compound	space group	system	method	E<sub>vac</sub> − E<sub>F</sub> [eV]
cubic CoGaGe (110)	F-43m, cubic	5.9 Å thick film	r²SCAN	4.76